Calculated properties

formula  symmetry  case  functional  remark  result
molybdenite (moly disulfide)  No. 194  ruthenium at the molybdenum position, each chemical potential set to the energy per atom of the pure element  rev-vdW-DF2 with HSE06 band edges  not checked against measurements  formation energy for E$_F$ in the middle of the band gap 2.97 eV; energetically most favorable charge state, Fermi level halfway between VBM and CBM 0.00 e
HfZrO4  P-1  C on O's site, an ordered alloy, on the 2i site with 1 Hf + 2 Zr + 1 O neighbours at a mean 2.20 Å, in the growth that favours it most, with chemical potentials relative to the elements of 0 eV for C and -4.62 eV for O  r2SCAN with HSE06 band edges  not checked against measurements  formation energy for E$_F$ in the middle of the band gap 3.85 eV
tetragonal lead(II) titanate  -  copper interstitial, each chemical potential set to the energy per atom of the pure element  r2SCAN with HSE06 band edges  a lower state may be missing; not checked against measurements  formation energy for E$_F$ in the middle of the band gap 1.85 eV; energetically most favorable charge state, Fermi level halfway between VBM and CBM 2 e
ZB indium monophosphide  -  sodium interstitial, each chemical potential set to the energy per atom of the pure element  rev-vdW-DF2 with HSE06 band edges  a lower state may be missing; not checked against measurements  formation energy for E$_F$ in the middle of the band gap 0.17 eV; energetically most favorable charge state, Fermi level halfway between VBM and CBM 1 e